First-principles data

compound	symmetry	method	calculated least direct gap by G0W0 with spin-orbit coupling [eV]	calculated excess of the least direct gap over the band gap by G0W0 with spin-orbit coupling [eV]
monoclinic Sc$_{4}$TeS$_{5}$	C2/m	G0W0 from r2SCAN (with r2SCAN's spin-orbit coupling added)	2.09	0.54
monoclinic Rb$_{3}$La$_{2}$V$_{3}$O$_{12}$	C2/c	G0W0 from r2SCAN (with r2SCAN's spin-orbit coupling added)	6.18	0.02
orthorhombic MgP$_{2}$	Pna2$_{1}$	G0W0 from r2SCAN	2.56	0.26
Zn2As2O7	Fdd2	G0W0 from r2SCAN (with r2SCAN's spin-orbit coupling added)	5.35	0.07
trigonal InSiS$_{3}$	P$\bar{3}$1m	G0W0 from r2SCAN (with r2SCAN's spin-orbit coupling added)	3.05	0.76
orthorhombic Sc$_{2}$GaAlTe$_{6}$	Pmn2$_{1}$	G0W0 from r2SCAN (with r2SCAN's spin-orbit coupling added)	1.65	0.00
hexagonal KNbSe$_{2}$	P6$_{3}$/mmc	G0W0 from r2SCAN (with r2SCAN's spin-orbit coupling added)	1.39	0.23
monoclinic Mg$_{3}$Be$_{4}$Te$_{7}$	C2	G0W0 from r2SCAN (with r2SCAN's spin-orbit coupling added)	3.54	0.28
monoclinic Na$_{3}$Mg$_{2}$NbO$_{6}$	C2/m	G0W0 from r2SCAN (with r2SCAN's spin-orbit coupling added)	6.42	0.07
monoclinic In$_{3}$AsSe$_{3}$	Pm	G0W0 from r2SCAN (with r2SCAN's spin-orbit coupling added)	1.30	0.00
monoclinic Zn$_{4}$GaAlAs$_{2}$Se$_{4}$	Pm	G0W0 from r2SCAN (with r2SCAN's spin-orbit coupling added)	2.25	0.00
hexagonal CsNbSe$_{2}$	P6$_{3}$/mmc	G0W0 from r2SCAN (with r2SCAN's spin-orbit coupling added)	1.25	0.67